DFT results

CaSe6Sn4Sr [#12]; rMS-RPBEl; mean atomic volume: 28.7 Å³ per atom
CGe2Sn [#160]; PBEsol; mean atomic volume: 19.2 Å³ per atom
B1 MgSe, -2.25% uniaxial strain along [111]; SCAN+rVV10; mean atomic volume: 19.9 Å³ per atom
PtRuScZr [#216]; PET-OMat-S (machine-learned potential); mean atomic volume: 17.7 Å³ per atom